Relaxed structures from a DFT study of these cases:
- Mg on Ga's site with added H near the interface of Al2O3 on Al0.25Ga0.75N(0001)
- Mg on Ga's site near the interface of Al2O3 on Al0.25Ga0.75N(0001)

They can include metastable forms and reference structures, such as a clean host or a free molecule. Learned potentials proposed many of the starting structures, and made any amorphous part.

A periodic cell (Al71Ga55H4MgN75O79, charge +1), relaxed in HSE06:
285
Lattice="11.4785 0 0 -0.4415 11.47 0 -0.3357 -0.4538 23.5157" pbc="T T T"
N 3.484 0.893 0.015
N 5.569 3.189 0.039
N 2.522 4.006 0.119
N 10.943 4.803 0.134
N 7.839 5.504 0.076
N 0.795 10.096 0.071
N 0.348 1.691 0.204
N 8.717 2.405 0.156
N 4.703 6.298 0.207
N 6.916 8.602 0.194
N 6.526 0.173 0.32
N 1.723 7.091 0.291
N 10.035 7.853 0.336
N 3.941 9.336 0.257
N 9.108 10.927 0.336
Al 5.164 1.468 0.727
Ga 2.174 2.187 0.725
Ga 7.341 3.727 0.688
Ga 10.467 3.012 0.76
Ga 4.311 4.472 0.768
Ga 1.217 5.262 0.812
Ga 9.564 6.013 0.825
Ga 6.53 6.772 0.783
Al 3.477 7.582 0.849
Ga 2.559 10.633 0.76
Ga 10.95 11.35 0.811
Al 8.273 0.727 0.882
Ga 0.344 8.361 0.87
Ga 8.661 9.099 0.912
Al 5.656 9.845 0.864
N 5.152 1.408 2.67
N 2.135 2.182 2.7
N 10.498 2.982 2.711
N 7.38 3.738 2.686
N 4.297 4.501 2.727
N 6.503 6.81 2.737
N 3.38 7.571 2.735
N 5.64 9.904 2.75
N 2.534 10.682 2.719
N 8.223 0.698 2.76
N 1.225 5.313 2.762
N 9.597 6.031 2.784
N 0.37 8.318 2.814
N 8.71 9.1 2.834
N 10.932 11.385 2.752
Al 6.482 0.199 3.33
Al 3.424 0.945 3.332
Ga 5.62 3.207 3.315
Ga 2.532 3.987 3.346
Ga 4.732 6.294 3.349
Ga 3.845 9.377 3.342
Ga 0.348 1.712 3.354
Ga 8.717 2.492 3.351
Ga 10.936 4.757 3.383
Ga 7.812 5.513 3.354
Al 1.666 7.054 3.377
Ga 10.05 7.82 3.422
Ga 6.929 8.59 3.401
Ga 0.792 10.132 3.395
Ga 9.146 10.909 3.387
N 6.496 0.2 5.233
N 3.381 0.915 5.251
N 0.293 1.737 5.314
N 8.762 2.502 5.313
N 5.622 3.23 5.275
N 2.521 3.99 5.301
N 10.915 4.714 5.342
N 7.784 5.554 5.306
N 4.77 6.325 5.309
N 1.65 7.043 5.275
N 3.805 9.4 5.294
N 0.805 10.151 5.337
N 9.149 10.873 5.34
N 10.007 7.859 5.406
N 6.948 8.578 5.354
Ga 8.257 0.711 5.909
Ga 5.149 1.449 5.888
Ga 2.075 2.208 5.941
Al 10.486 2.97 5.949
Ga 7.388 3.749 5.914
Ga 4.296 4.519 5.883
Ga 9.575 6.002 5.927
Al 6.505 6.813 5.896
Ga 3.409 7.593 5.915
Ga 0.365 8.354 5.942
Al 8.676 9.137 5.925
Ga 5.591 9.893 5.89
Al 2.527 10.654 5.919
Ga 11.372 -0.064 5.952
Ga 1.203 5.268 5.956
N 5.129 1.468 7.842
N 4.242 4.506 7.829
N 6.509 6.809 7.79
N 8.626 9.213 7.822
N 5.519 9.914 7.839
N 2.543 10.641 7.823
N -0.076 -0.037 7.92
N 8.243 0.759 7.872
N 2.034 2.245 7.926
N 10.483 2.906 7.869
N 7.398 3.714 7.872
N 1.229 5.244 7.945
N 9.577 5.938 7.865
N 3.423 7.631 7.875
N 0.414 8.359 7.886
Mg 10.016 7.836 8.152
Al 8.723 2.483 8.449
Ga 5.597 3.249 8.426
Ga 4.733 6.302 8.398
Ga 6.875 8.643 8.354
Ga 9.158 10.955 8.443
Ga 6.467 0.218 8.472
Ga 3.374 0.944 8.497
Al 0.313 1.698 8.539
Al 2.548 3.985 8.476
Ga 10.883 4.725 8.505
Ga 7.825 5.526 8.459
Ga 1.662 7.076 8.511
Al 3.811 9.397 8.451
Ga 0.798 10.108 8.53
N 8.758 2.494 10.342
N 4.74 6.279 10.326
N 6.833 8.698 10.311
N 6.433 0.222 10.442
N 5.582 3.281 10.368
N 2.63 3.992 10.393
N 7.805 5.552 10.427
N 3.812 9.425 10.359
N 9.196 10.935 10.429
N 3.347 0.907 10.475
N 0.284 1.681 10.505
N 10.853 4.725 10.504
N 1.652 7.05 10.513
N 0.836 10.054 10.515
Ga 8.565 9.223 10.755
Ga 7.373 3.722 10.91
Ga 1.222 5.21 10.908
Ga 6.473 6.857 10.927
Ga 8.234 0.735 11.044
Ga 5.098 1.529 11.017
Al 10.443 2.933 11.047
Al 4.364 4.563 10.983
Ga 3.484 7.605 10.969
Al 5.534 9.936 10.955
Ga 2.068 2.24 11.064
Al 2.541 10.627 11.106
Ga -0.067 -0.184 11.192
N 9.932 7.879 11.212
Ga 9.492 5.9 11.297
Ga 0.431 8.317 11.301
O 9.349 8.556 12.473
H 8.285 0.668 12.581
O 7.333 3.354 12.742
O 4.758 4.755 12.745
O 1.184 4.965 12.735
O 6.666 7.36 12.674
O 5.361 9.904 12.704
O 4.734 2.018 12.843
O 3.926 7.478 12.763
O 10.398 2.97 12.873
O 2.613 10.78 12.91
O 1.876 2.403 12.988
O -0.197 10.637 12.986
O 8.967 5.949 13.1
O 0.393 7.862 13.18
Al 5.696 3.367 13.626
Al 8.202 7.512 13.56
Al 0.515 3.536 13.676
Al 5.379 8.291 13.665
Al 8.746 2.848 13.757
Al 4.053 6.039 13.79
Al 0.911 6.306 13.85
Al 4.197 10.718 13.82
Al 3.328 2.164 13.989
Al 10.782 9.133 14.075
Al 1.179 11.173 14.187
O 8.693 1.251 14.581
O -0.336 5.292 14.598
O 2.494 6.129 14.668
O 7.067 8.542 14.681
O 5.553 0.394 14.804
O 4.177 3.515 14.851
Al 9.371 5.636 14.873
O 5.187 6.787 14.877
O 9.66 7.606 14.935
O 4.314 9.294 14.857
O 3.101 0.691 14.999
O 0.437 0.791 15.016
O 9.482 10.165 14.955
O 6.715 2.895 15.074
O 9.044 3.896 15.097
Al 10.172 0.433 15.213
O 0.786 9.672 15.167
Al 7.062 1.065 15.415
O 0.899 3.323 15.402
O 7.565 5.837 15.55
Al 8.062 9.525 15.797
Al 6.56 7.235 16.002
Al 7.508 4.107 16.202
Al -0.055 4.713 16.336
Al 4.532 0.743 16.355
Al 2.412 6.345 16.432
O 7.324 10.985 16.373
Al 0.57 1.899 16.544
Al 4.075 9.026 16.549
Al 4.37 3.84 16.598
O 10.321 1.264 16.742
O 2.558 8.099 16.716
O 9.792 5.682 16.794
O 0.774 6.162 16.803
Al 1.034 9.098 16.809
Al 9.687 7.458 16.928
O 8.031 8.162 16.933
O 6.187 1.301 17.016
O 3.847 2.247 17.148
O 5.949 4.397 17.236
O 5.351 7.935 17.21
O 3.288 5.093 17.3
O 10.824 8.789 17.286
O 3.967 10.649 17.289
O -0.181 3.389 17.544
O 8.516 3.697 17.678
Al 7.2 0.251 17.908
Al 9.636 2.366 17.933
O 1.52 1.289 17.967
O 1.584 9.788 18.382
O 8.513 1.085 18.624
Al 9.094 5.228 18.564
Al 3.296 2.232 18.831
O 9.742 7.104 18.833
Al 5.084 7.58 18.942
Al 10.293 9.214 18.978
Al 1.534 -0.09 19.103
Al 5.9 4.548 19.066
O 5.916 10.693 19.071
O 2.111 3.575 19.215
O 8.69 10.006 19.204
Al 4.094 10.561 19.217
O -0.623 10.919 19.185
Al 0.282 3.361 19.341
Al 2.94 5.206 19.255
O 4.659 5.92 19.296
O 1.689 6.552 19.342
O 3.753 8.721 19.255
O 3.406 0.518 19.466
O 10.568 2.054 19.469
O 4.791 3.2 19.535
O 10.663 4.845 19.469
Al 1.956 8.352 19.545
Al 9.855 0.388 19.57
O 7.541 5.122 19.575
Al -0.179 6.566 19.702
Al 7.118 9.603 19.736
O 6.503 8.013 19.81
O 0.12 8.414 19.953
O 1.589 -0.352 21.018
O 6.712 2.009 21.222
O 0.541 3.536 21.22
O 3.049 5.035 21.171
O 3.983 10.524 21.186
O 9.285 0.526 21.288
O 3.401 2.201 21.42
Al 5.224 2.859 21.434
O 5.794 4.686 21.419
O 2.047 8.581 21.352
O 8.936 3.769 21.479
Al 7.591 5.049 21.523
O 10.796 6.279 21.454
O 7.236 9.676 21.501
Al 3.183 0.373 21.552
O 8.014 6.846 21.611
O 4.821 7.56 21.599
O 10.023 9.197 21.623
Al 0.474 9.52 21.64
Al 10.588 4.461 21.743
Al 8.326 2.04 21.778
Al 2.236 3.554 21.753
Al 6.621 7.994 21.766
Al 4.467 5.815 21.858
Al 3.669 8.922 21.911
Al 9.622 7.461 22.026
Al 8.746 10.396 22.034
H 0.003 1.217 22.701
H 6.22 -0.302 22.812
H 1.352 6.665 22.788

A periodic cell (Al71Ga55H5MgN75O79), relaxed in r2SCAN:
286
Lattice="11.4785 0 0 -0.4415 11.47 0 -0.3357 -0.4538 23.5157" pbc="T T T"
N 3.49 0.886 0.012
N 5.575 3.177 0.034
N 8.721 2.398 0.143
N 2.528 3.999 0.117
N 10.947 4.795 0.104
N 7.842 5.493 0.06
N 0.801 10.09 0.055
N 0.355 1.684 0.186
N 4.709 6.289 0.195
N 6.92 8.593 0.185
N 3.947 9.328 0.249
N 6.533 0.165 0.309
N 1.734 7.08 0.269
N 10.039 7.843 0.325
N 9.111 10.92 0.329
Al 5.172 1.458 0.722
Ga 2.18 2.179 0.717
Ga 10.474 3.006 0.739
Ga 7.346 3.718 0.679
Ga 4.32 4.463 0.761
Ga 1.217 5.253 0.795
Ga 9.569 5.997 0.801
Ga 6.536 6.759 0.77
Al 3.485 7.572 0.837
Ga 0.355 8.351 0.843
Ga 2.564 10.623 0.753
Ga 10.957 11.341 0.793
Al 8.279 0.721 0.872
Ga 8.666 9.09 0.899
Al 5.662 9.838 0.852
N 5.169 1.391 2.668
N 2.15 2.168 2.693
N 10.512 2.967 2.693
N 7.393 3.724 2.679
N 4.311 4.487 2.721
N 1.236 5.303 2.747
N 6.515 6.792 2.723
N 3.396 7.558 2.724
N 5.654 9.894 2.739
N 2.55 10.669 2.714
N 10.95 11.374 2.735
N 8.233 0.686 2.751
N 9.609 6.008 2.755
N 0.395 8.305 2.784
N 8.724 9.087 2.822
Al 6.499 0.183 3.335
Al 3.44 0.932 3.33
Ga 0.364 1.699 3.347
Ga 8.733 2.479 3.344
Ga 5.634 3.192 3.315
Ga 2.543 3.976 3.337
Ga 7.826 5.498 3.347
Ga 4.746 6.279 3.345
Ga 3.861 9.362 3.339
Ga 10.95 4.742 3.371
Al 1.682 7.041 3.367
Ga 10.078 7.793 3.37
Ga 6.936 8.571 3.379
Ga 0.806 10.117 3.386
Ga 9.165 10.903 3.364
N 6.524 0.173 5.242
N 3.407 0.897 5.248
N 0.313 1.72 5.307
N 8.784 2.48 5.307
N 5.642 3.209 5.274
N 2.541 3.976 5.29
N 10.933 4.696 5.325
N 7.801 5.538 5.296
N 4.791 6.31 5.304
N 1.67 7.03 5.26
N 10.049 7.82 5.332
N 6.979 8.551 5.331
N 3.834 9.384 5.293
N 0.827 10.135 5.327
N 9.176 10.844 5.319
Al 8.744 9.067 5.792
Ga 8.291 0.692 5.909
Ga 5.175 1.428 5.9
Ga 2.099 2.193 5.939
Al 10.508 2.958 5.947
Ga 7.409 3.733 5.915
Ga 4.316 4.502 5.885
Ga 1.219 5.256 5.948
Ga 9.6 5.996 5.926
Al 6.526 6.795 5.898
Ga 3.426 7.574 5.916
Ga 0.371 8.332 5.944
Ga 5.62 9.86 5.902
Al 2.55 10.636 5.921
Ga -0.085 -0.082 5.95
H 7.899 9.992 7.426
N 8.572 9.276 7.725
N 4.265 4.487 7.828
N 9.582 5.952 7.833
N 6.522 6.779 7.791
N 2.582 10.625 7.821
N -0.029 -0.036 7.916
N 8.293 0.707 7.886
N 5.164 1.441 7.852
N 2.067 2.235 7.919
N 10.501 2.893 7.859
N 7.421 3.682 7.868
N 1.246 5.231 7.923
N 3.443 7.62 7.869
N 0.403 8.356 7.856
N 5.58 9.87 7.863
Ga 5.622 3.231 8.443
Ga 4.741 6.281 8.418
Ga 6.496 0.196 8.514
Ga 3.399 0.928 8.513
Al 0.349 1.708 8.543
Al 8.747 2.46 8.462
Al 2.565 3.979 8.478
Ga 10.888 4.732 8.499
Ga 7.848 5.499 8.47
Ga 1.664 7.072 8.499
Mg 10.037 7.812 8.47
Ga 6.851 8.54 8.502
Al 3.843 9.38 8.47
Ga 0.832 10.088 8.536
Ga 9.269 11.003 8.582
N 4.763 6.277 10.339
N 8.775 2.461 10.351
N 5.6 3.269 10.381
N 2.649 3.985 10.39
N 7.807 5.53 10.425
N 6.932 8.686 10.401
N 3.854 9.416 10.37
N 6.459 0.202 10.472
N 3.367 0.893 10.486
N 0.304 1.686 10.496
N 10.87 4.698 10.477
N 1.687 7.036 10.481
N 10.048 7.767 10.501
N 0.852 10.052 10.508
N 9.218 10.889 10.486
Ga 7.404 3.713 10.924
Ga 1.226 5.208 10.885
Ga 5.119 1.516 11.037
Al 10.458 2.937 11.047
Al 4.378 4.561 10.99
Ga 6.497 6.841 10.989
Ga 3.484 7.597 10.978
Ga 8.76 9.092 11.029
Al 5.588 9.906 11.005
Ga 8.269 0.692 11.088
Ga 2.085 2.237 11.07
Ga 0.315 8.255 11.143
Al 2.551 10.601 11.118
Ga -0.042 -0.177 11.208
Ga 9.54 6.031 11.176
H 8.288 0.685 12.62
O 1.164 5 12.72
O 6.594 7.338 12.745
O 5.335 9.905 12.742
O 7.34 3.36 12.758
O 4.745 4.765 12.75
O 3.873 7.476 12.782
O 4.736 2.025 12.858
O 10.408 2.978 12.875
O 9.041 8.988 12.863
O 2.592 10.789 12.914
O 1.872 2.432 12.992
O 8.992 6.106 13.022
O -0.245 10.733 13.007
O 0.237 7.888 13.069
Al 5.694 3.39 13.632
Al 8.155 7.646 13.573
Al 0.514 3.576 13.673
Al 5.317 8.289 13.709
Al 8.767 2.852 13.756
Al 3.987 6.029 13.807
Al 0.836 6.381 13.787
Al 4.166 10.737 13.842
Al 3.318 2.175 13.992
Al 10.572 9.19 13.961
Al 1.145 11.159 14.198
O 8.695 1.281 14.63
O -0.362 5.351 14.6
O 2.405 6.17 14.66
O 5.551 0.399 14.825
O 4.144 3.55 14.844
Al 9.334 5.702 14.8
O 6.959 8.559 14.772
O 5.097 6.769 14.929
O 4.237 9.305 14.874
O 3.104 0.695 15.001
O 9.602 7.599 14.999
O 0.445 0.808 15.068
O 6.686 2.913 15.094
O 9.031 3.95 15.064
O 0.759 9.659 15.135
O 9.485 10.193 15.144
Al 10.173 0.446 15.268
Al 7.049 1.088 15.445
O 0.866 3.358 15.406
O 7.524 5.85 15.535
Al 8.004 9.545 15.856
Al 6.508 7.231 16.021
Al 7.499 4.138 16.19
Al -0.113 4.743 16.335
Al 4.516 0.759 16.361
Al 2.355 6.354 16.427
O 7.268 11.014 16.421
Al 0.557 1.933 16.559
Al 4.351 3.871 16.588
Al 4.03 9.032 16.565
O 2.516 8.102 16.746
O 10.313 1.283 16.79
O 9.749 5.692 16.826
Al 0.994 9.119 16.782
O 0.74 6.144 16.886
Al 9.65 7.475 16.913
O 6.151 1.346 17.047
O 7.989 8.17 16.994
O 3.815 2.274 17.131
O 5.93 4.426 17.234
O 5.311 7.949 17.229
O 3.269 5.121 17.297
O 10.813 8.777 17.307
O 3.953 10.665 17.303
O -0.206 3.413 17.555
O 8.487 3.704 17.675
Al 7.161 0.296 17.943
O 1.514 1.328 17.998
Al 9.61 2.387 17.958
O 1.573 9.812 18.369
Al 9.078 5.25 18.561
O 8.485 1.113 18.661
Al 3.265 2.237 18.811
O 9.726 7.121 18.872
Al 5.066 7.582 18.949
Al 10.274 9.207 18.979
Al 1.52 -0.08 19.105
Al 5.888 4.546 19.056
O 5.899 10.708 19.095
O 2.104 3.594 19.21
Al 2.922 5.223 19.243
O 8.679 10.023 19.208
Al 4.083 10.574 19.219
O -0.633 10.923 19.183
Al 0.278 3.363 19.337
O 4.646 5.92 19.312
O 3.744 8.733 19.269
O 1.685 6.565 19.362
O 3.399 0.53 19.473
O 10.558 2.062 19.486
O 4.786 3.189 19.528
O 10.64 4.842 19.505
Al 1.946 8.369 19.526
Al 9.846 0.391 19.565
O 7.525 5.129 19.575
Al -0.181 6.577 19.695
Al 7.106 9.602 19.721
O 6.498 8.007 19.806
O 0.12 8.433 19.956
O 1.58 -0.342 21.021
O 6.705 1.985 21.214
O 0.542 3.521 21.218
O 3.035 5.039 21.173
O 3.983 10.532 21.193
O 9.289 0.524 21.291
O 2.047 8.588 21.346
O 3.399 2.204 21.427
Al 5.219 2.847 21.413
O 5.788 4.673 21.416
Al 3.179 0.378 21.548
O 8.925 3.763 21.465
Al 7.585 5.044 21.509
O 10.818 6.29 21.46
O 7.227 9.675 21.494
O 8.015 6.84 21.605
O 4.82 7.557 21.595
O 10.013 9.195 21.617
Al 0.47 9.516 21.623
Al 10.586 4.463 21.7
Al 8.326 2.034 21.761
Al 2.233 3.554 21.752
Al 4.463 5.81 21.842
Al 6.621 7.99 21.753
Al 3.669 8.922 21.9
Al 9.625 7.458 22.013
Al 8.739 10.392 22.025
H 0.017 1.21 22.679
H 6.224 -0.306 22.798
H 1.364 6.649 22.764

A periodic cell (Al71Ga55H5MgN75O79), relaxed in r2SCAN:
286
Lattice="11.4785 0 0 -0.4415 11.47 0 -0.3357 -0.4538 23.5157" pbc="T T T"
N 3.489 0.885 0.011
N 5.575 3.176 0.033
N 8.719 2.395 0.146
N 2.528 3.998 0.116
N 10.945 4.794 0.109
N 7.842 5.495 0.066
N 0.798 10.089 0.061
N 0.353 1.68 0.19
N 4.71 6.289 0.198
N 6.92 8.594 0.187
N 6.534 0.163 0.316
N 1.732 7.082 0.272
N 10.037 7.843 0.328
N 3.947 9.329 0.252
N 9.109 10.918 0.331
Al 5.172 1.457 0.722
Ga 2.178 2.178 0.717
Ga 10.472 3.004 0.74
Ga 7.346 3.718 0.681
Ga 4.32 4.463 0.761
Ga 1.218 5.252 0.795
Ga 9.569 5.999 0.81
Ga 6.537 6.763 0.777
Al 3.485 7.572 0.838
Ga 2.563 10.623 0.753
Ga 10.952 11.338 0.803
Al 8.281 0.718 0.88
Ga 0.351 8.35 0.852
Ga 8.666 9.089 0.906
Al 5.663 9.835 0.86
N 5.167 1.392 2.666
N 2.148 2.166 2.692
N 10.511 2.964 2.693
N 7.393 3.723 2.679
N 4.312 4.488 2.72
N 1.239 5.3 2.745
N 6.519 6.799 2.732
N 3.396 7.558 2.724
N 5.657 9.891 2.748
N 2.548 10.668 2.713
N 10.94 11.369 2.747
N 8.237 0.68 2.761
N 9.61 6.011 2.766
N 0.39 8.302 2.795
N 8.724 9.085 2.828
Al 6.496 0.185 3.335
Al 3.438 0.931 3.329
Ga 0.361 1.695 3.346
Ga 8.731 2.476 3.347
Ga 5.634 3.192 3.314
Ga 2.545 3.973 3.335
Ga 7.826 5.498 3.349
Ga 4.749 6.281 3.345
Ga 3.861 9.362 3.339
Ga 10.953 4.738 3.368
Al 1.684 7.038 3.364
Ga 10.07 7.799 3.396
Ga 6.947 8.577 3.406
Ga 0.805 10.116 3.387
Ga 9.159 10.889 3.396
N 6.514 0.182 5.236
N 3.403 0.897 5.246
N 0.311 1.712 5.305
N 8.78 2.477 5.307
N 5.641 3.212 5.272
N 2.544 3.971 5.289
N 10.94 4.686 5.319
N 7.801 5.538 5.296
N 4.798 6.311 5.302
N 1.679 7.022 5.255
N 3.831 9.386 5.291
N 0.825 10.133 5.326
N 10.042 7.825 5.364
N 6.989 8.563 5.367
N 9.163 10.828 5.361
Ga 8.275 0.687 5.916
Ga 5.167 1.434 5.898
Ga 2.095 2.189 5.938
Al 10.505 2.946 5.94
Ga 7.408 3.733 5.916
Ga 4.317 4.504 5.883
Ga 1.224 5.25 5.942
Ga 9.603 5.982 5.913
Al 6.531 6.799 5.902
Ga 3.435 7.576 5.909
Ga 0.384 8.328 5.931
Al 8.739 9.069 5.915
Ga 5.619 9.875 5.9
Al 2.546 10.636 5.921
Ga 11.391 -0.088 5.956
N 5.149 1.455 7.849
N 4.267 4.495 7.827
N 9.596 5.86 7.814
N 6.541 6.809 7.793
N 0.496 8.344 7.837
N 8.626 9.223 7.835
N 5.536 9.91 7.848
N 2.565 10.632 7.821
N -0.059 -0.056 7.918
N 8.255 0.746 7.876
N 2.057 2.231 7.919
N 10.5 2.859 7.852
N 7.413 3.697 7.868
N 1.254 5.224 7.922
N 3.48 7.622 7.862
Ga 5.619 3.237 8.442
Ga 4.77 6.286 8.415
Ga 6.82 8.625 8.441
Ga 6.484 0.212 8.504
Ga 3.393 0.93 8.512
Al 0.341 1.679 8.543
Al 8.735 2.473 8.461
Al 2.572 3.97 8.477
Ga 10.909 4.66 8.495
Ga 7.848 5.513 8.469
Ga 1.736 7.054 8.496
Mg 10.316 7.546 8.503
Al 3.828 9.392 8.468
Ga 0.818 10.089 8.535
Ga 9.182 11.01 8.514
H 8.969 8.782 8.683
N 8.773 2.469 10.349
N 4.769 6.28 10.335
N 5.6 3.273 10.38
N 2.653 3.982 10.389
N 7.81 5.537 10.422
N 6.93 8.703 10.368
N 3.849 9.419 10.368
N 9.206 10.888 10.449
N 6.454 0.21 10.465
N 3.364 0.895 10.485
N 0.302 1.681 10.494
N 10.877 4.691 10.475
N 1.695 7.033 10.48
N 10.055 7.761 10.492
N 0.848 10.05 10.506
Ga 7.402 3.719 10.923
Ga 1.232 5.204 10.887
Ga 5.117 1.52 11.035
Al 10.457 2.931 11.049
Al 4.381 4.565 10.989
Ga 6.505 6.863 10.963
Ga 3.493 7.6 10.977
Ga 8.755 9.102 11.028
Al 5.588 9.913 10.995
Ga 8.269 0.691 11.075
Ga 2.081 2.234 11.069
Al 2.547 10.604 11.116
Ga -0.059 -0.183 11.189
Ga 9.539 6.021 11.182
Ga 0.328 8.259 11.153
H 8.298 0.687 12.607
O 4.743 4.767 12.75
O 1.164 4.999 12.72
O 6.601 7.352 12.726
O 5.336 9.909 12.735
O 7.338 3.365 12.756
O 3.875 7.479 12.781
O 4.734 2.027 12.856
O 10.407 2.978 12.876
O 9.049 8.982 12.852
O 2.59 10.789 12.913
O 1.87 2.432 12.991
O 8.995 6.104 13.022
O -0.25 10.731 12.996
O 0.24 7.886 13.067
Al 5.692 3.392 13.63
Al 8.156 7.645 13.568
Al 0.513 3.573 13.673
Al 5.322 8.292 13.701
Al 8.763 2.852 13.754
Al 3.989 6.032 13.805
Al 0.838 6.378 13.789
Al 4.167 10.737 13.837
Al 3.316 2.176 13.991
Al 10.575 9.194 13.96
Al 1.141 11.163 14.19
O 8.69 1.28 14.626
O -0.362 5.35 14.6
O 2.407 6.171 14.659
O 5.546 0.401 14.822
O 4.143 3.551 14.844
Al 9.335 5.701 14.802
O 6.963 8.559 14.765
O 5.104 6.772 14.921
O 4.242 9.305 14.869
O 3.098 0.699 15.001
O 9.603 7.6 14.995
O 0.439 0.81 15.06
O 6.685 2.914 15.092
O 9.03 3.949 15.063
O 0.754 9.661 15.13
O 9.481 10.194 15.136
Al 10.168 0.448 15.263
Al 7.045 1.088 15.442
O 0.866 3.358 15.406
O 7.524 5.85 15.532
Al 8.003 9.545 15.853
Al 6.509 7.232 16.018
Al 7.498 4.138 16.188
Al -0.112 4.743 16.335
Al 4.511 0.76 16.359
Al 2.355 6.356 16.427
O 7.265 11.013 16.417
Al 0.556 1.932 16.556
Al 4.349 3.872 16.588
Al 4.03 9.033 16.56
O 2.515 8.105 16.739
O 10.31 1.284 16.786
O 9.749 5.693 16.823
Al 0.993 9.122 16.779
O 0.739 6.147 16.882
Al 9.651 7.476 16.911
O 6.149 1.345 17.044
O 7.988 8.17 16.989
O 3.814 2.275 17.132
O 5.929 4.427 17.233
O 5.309 7.948 17.225
O 3.268 5.122 17.296
O 10.811 8.78 17.305
O 3.951 10.665 17.3
O -0.207 3.413 17.553
O 8.487 3.704 17.673
Al 7.159 0.295 17.94
O 1.511 1.326 17.995
Al 9.609 2.387 17.956
O 1.571 9.812 18.368
Al 9.077 5.251 18.56
O 8.484 1.112 18.659
Al 3.267 2.238 18.813
O 9.725 7.122 18.869
Al 5.066 7.583 18.947
Al 10.273 9.208 18.978
Al 1.518 -0.08 19.103
Al 5.888 4.547 19.056
O 5.897 10.708 19.093
O 2.103 3.594 19.211
Al 2.921 5.224 19.244
O 8.677 10.022 19.208
Al 4.081 10.573 19.217
O -0.635 10.923 19.183
Al 0.276 3.364 19.337
O 4.646 5.92 19.311
O 3.742 8.732 19.266
O 1.684 6.565 19.361
O 3.397 0.529 19.472
O 10.556 2.062 19.485
O 4.786 3.191 19.528
O 10.64 4.844 19.5
Al 1.944 8.369 19.527
Al 9.844 0.391 19.566
O 7.525 5.128 19.575
Al -0.183 6.577 19.695
Al 7.104 9.603 19.722
O 6.496 8.009 19.806
O 0.118 8.432 19.956
O 1.578 -0.343 21.021
O 6.705 1.985 21.214
O 0.54 3.524 21.218
O 3.036 5.04 21.174
O 3.981 10.531 21.192
O 9.288 0.523 21.292
O 2.046 8.588 21.348
O 3.398 2.204 21.425
Al 5.22 2.848 21.415
O 5.788 4.674 21.418
Al 3.178 0.377 21.548
O 8.925 3.763 21.468
Al 7.584 5.045 21.512
O 10.815 6.289 21.46
O 7.225 9.676 21.495
O 8.014 6.841 21.606
O 4.819 7.557 21.596
O 10.012 9.195 21.619
Al 0.468 9.516 21.627
Al 10.584 4.463 21.707
Al 8.324 2.033 21.765
Al 2.232 3.554 21.75
Al 4.463 5.81 21.846
Al 6.62 7.991 21.755
Al 3.668 8.922 21.903
Al 9.623 7.458 22.016
Al 8.738 10.392 22.028
H 0.013 1.2 22.684
H 6.228 -0.31 22.805
H 1.359 6.653 22.767
